ωB97M-V//ωB97X-D3(BJ) predicts that gaseous Sn(OEt) (name: ethoxotin) has an E(cation, optimized) − E(cation, neutral geometry) of -0.34 eV and an energy of the relaxed anion relative to the anion at the neutral geometry of -0.13 eV.
ωB97M-V//ωB97X-D3(BJ) gives gaseous SiH(NH2)3 (name: triaminosilane) an E(cation, optimized) − E(cation, neutral geometry) of -0.57 eV.
ωB97M-V//ωB97X-D3(BJ) gives gaseous As(iPr)Cl2 (name: dichloro(isopropyl)arsine) an E(cation, optimized) − E(cation, neutral geometry) of -0.45 eV.
ωB97M-V//ωB97X-D3(BJ) gives gaseous Ti(O)H (name: hydridooxotitanium) an E(cation, optimized) − E(cation, neutral geometry) of -0.51 eV and an energy of the relaxed anion relative to the anion at the neutral geometry of -0.06 eV.
ωB97M-V//ωB97X-D3(BJ) predicts that gaseous AsH2 (name: arsenic dihydride) has an E(cation, optimized) − E(cation, neutral geometry) of 0.00 eV and an energy of the relaxed anion relative to the anion at the neutral geometry of 0.00 eV.
ωB97M-V//ωB97X-D3(BJ) gives gaseous TaO(OH)2 (name: dihydroxooxotantalum) an E(cation, optimized) − E(cation, neutral geometry) of -0.48 eV and an energy of the relaxed anion relative to the anion at the neutral geometry of -0.11 eV.
ωB97M-V//ωB97X-D3(BJ) gives gaseous PFCl (name: chlorofluorophosphorus) an E(cation, optimized) − E(cation, neutral geometry) of -0.24 eV and an energy of the relaxed anion relative to the anion at the neutral geometry of -0.25 eV.
ωB97M-V//ωB97X-D3(BJ) gives gaseous PHBr2 (name: dibromophosphine) an E(cation, optimized) − E(cation, neutral geometry) of -0.47 eV and an energy of the relaxed anion relative to the anion at the neutral geometry of -1.49 eV.
ωB97M-V//ωB97X-D3(BJ) gives gaseous HfI(NMe2) (name: (dimethylamido)iodohafnium) an E(cation, optimized) − E(cation, neutral geometry) of -0.25 eV and an energy of the relaxed anion relative to the anion at the neutral geometry of -0.20 eV.
ωB97M-V//ωB97X-D3(BJ) gives gaseous Se(NMe2)2 (name: bis(dimethylamido)selenium) an E(cation, optimized) − E(cation, neutral geometry) of -0.82 eV.
ωB97M-V//ωB97X-D3(BJ) predicts that gaseous SiBr2I (name: dibromoiodosilyl radical) has an E(cation, optimized) − E(cation, neutral geometry) of -1.03 eV and an energy of the relaxed anion relative to the anion at the neutral geometry of -0.95 eV.
ωB97M-V//ωB97X-D3(BJ) predicts that gaseous Si(OMe)2(OiPr) (name: isopropoxodimethoxosilicon) has an E(cation, optimized) − E(cation, neutral geometry) of -1.67 eV and an energy of the relaxed anion relative to the anion at the neutral geometry of -0.91 eV.
ωB97M-V//ωB97X-D3(BJ) predicts that gaseous SrMe2 (name: dimethylstrontium) has an E(cation, optimized) − E(cation, neutral geometry) of -0.51 eV and an energy of the relaxed anion relative to the anion at the neutral geometry of -0.05 eV.
ωB97M-V//ωB97X-D3(BJ) gives gaseous CrCl (name: chromium monochloride) an E(cation, optimized) − E(cation, neutral geometry) of -0.09 eV.
ωB97M-V//ωB97X-D3(BJ) gives gaseous IrF2(OH) (name: difluoro(hydroxo)iridium) an E(cation, optimized) − E(cation, neutral geometry) of -0.66 eV and an energy of the relaxed anion relative to the anion at the neutral geometry of -0.54 eV.
ωB97M-V//ωB97X-D3(BJ) gives gaseous GeMe2(SiH3) (name: dimethyl(silyl)germanium) an E(cation, optimized) − E(cation, neutral geometry) of -0.83 eV and an energy of the relaxed anion relative to the anion at the neutral geometry of -0.74 eV.
ωB97M-V//ωB97X-D3(BJ) gives gaseous SnCl3(NEtMe) (name: trichloro(ethylmethylamido)tin) (remark: the ion is at best metastable) an E(cation, optimized) − E(cation, neutral geometry) of -0.68 eV.
ωB97M-V//ωB97X-D3(BJ) gives gaseous GeEt3 (name: triethylgermanium) an E(cation, optimized) − E(cation, neutral geometry) of -0.97 eV and an energy of the relaxed anion relative to the anion at the neutral geometry of -0.64 eV.
ωB97M-V//ωB97X-D3(BJ) predicts that gaseous ZnCl(OiPr) (name: chloro(isopropoxo)zinc) (remark: the ion is at best metastable) has an E(cation, optimized) − E(cation, neutral geometry) of -0.38 eV.
ωB97M-V//ωB97X-D3(BJ) gives gaseous OsMe4 (name: tetramethylosmium) an E(cation, optimized) − E(cation, neutral geometry) of -0.09 eV.
ωB97M-V//ωB97X-D3(BJ) predicts that gaseous Ir(SiH3)(CO) (name: carbonyl(silyl)iridium) has an energy of the rearranged cation relative to the cation at the neutral geometry of -0.77 eV and an energy of the relaxed anion relative to the anion at the neutral geometry of -0.79 eV.
ωB97M-V//ωB97X-D3(BJ) gives gaseous B(OiPr)3 (name: triisopropoxyborane) an energy of the rearranged cation relative to the cation at the neutral geometry of -1.08 eV.
ωB97M-V//ωB97X-D3(BJ) gives gaseous IrMeCl2 (name: dichloro(methyl)iridium) (remark: a ground state's spin is unsure) an E(cation, optimized) − E(cation, neutral geometry) of -0.08 eV.
ωB97M-V//ωB97X-D3(BJ) gives gaseous WF2(NH2) (name: amidodifluorotungsten) (remark: a ground state's spin is unsure) an E(cation, optimized) − E(cation, neutral geometry) of -0.08 eV and an energy of the relaxed anion relative to the anion at the neutral geometry of -0.31 eV.
ωB97M-V//ωB97X-D3(BJ) predicts that gaseous TiMe2 (name: dimethyltitanium) has an E(cation, optimized) − E(cation, neutral geometry) of -0.18 eV.
ωB97M-V//ωB97X-D3(BJ) gives gaseous Zr(SH)3 (name: tris(sulfanyl)zirconium) an E(cation, optimized) − E(cation, neutral geometry) of -0.36 eV and an anion energy at the rearranged equilibrium geometry minus that at the neutral geometry of -2.08 eV.
ωB97M-V//ωB97X-D3(BJ) gives gaseous W(C2H4)(CO)5 (name: pentacarbonyl(ethylene)tungsten) an E(cation, optimized) − E(cation, neutral geometry) of -0.20 eV.
ωB97M-V//ωB97X-D3(BJ) gives gaseous GeH2Cl2 (name: dichlorogermane) an E(cation, optimized) − E(cation, neutral geometry) of -0.57 eV.
ωB97M-V//ωB97X-D3(BJ) predicts that gaseous BCl2(OPh) (name: dichloro(phenoxy)borane) has an E(cation, optimized) − E(cation, neutral geometry) of -0.44 eV.
ωB97M-V//ωB97X-D3(BJ) predicts that gaseous IMe (name: 1,3-dimethylimidazol-2-ylidene) has an E(cation, optimized) − E(cation, neutral geometry) of -0.44 eV.
ωB97M-V//ωB97X-D3(BJ) gives gaseous BH2(NH2) (name: aminoborane) an E(cation, optimized) − E(cation, neutral geometry) of -0.79 eV.
ωB97M-V//ωB97X-D3(BJ) gives gaseous Sb(OEt)2 (name: diethoxoantimony) an E(cation, optimized) − E(cation, neutral geometry) of -0.62 eV and an energy of the relaxed anion relative to the anion at the neutral geometry of -0.32 eV.